We ran r2SCAN meta-GGA on Sc₂Al₂C₃ [R3̄m] and found that its density ρ is 3.55 g/cm3, its E_compound − E_competing phases is -45 meV/atom and its cohesive energy of the solid is 6.04 eV per atom. When Nd₄PoTe₅ [Pmc2₁] is calculated with r2SCAN+rVV10 (remark: 4f moments left out), the magnetic moment per atom is 0.00 μB/atom. We ran r2SCAN meta-GGA on MgZrNi₄ [F4̄3m] and found that its bulk modulus is 167 GPa. When Tl₄Sr₃O₅ [C2/m] is calculated with the study of doping limits (r2SCAN+rVV10, against HSE06's band edges), the n-type doping limit (E_CBM − EF) is 0.72 eV. When KTiW3Si8N16 [P-6m2] is calculated with r2SCAN+rVV10, the magnetic moment per atom is 0.00 μB/atom. When PaPt₃ [Pm3̄m] is calculated with r2SCAN meta-GGA, the density ρ is 18.68 g/cm3, the E_compound − E_competing phases is 172 meV/atom, the cohesive energy of the solid is 6.77 eV per atom and the density of states at the Fermi level is 0.88 per eV per atom. When HgZn6O7 [P21] is calculated with r2SCAN+rVV10, the shear modulus μ is 35 GPa and the elastic modulus is 96 GPa. When Mn2Ga2Se5 [P-3m1] is calculated with r2SCAN+rVV10, the largest atomic magnetic moment is 4.32 μB, the Js is 0.00 T and the min(E_non-FM) − EFM is -46 meV per magnetic atom.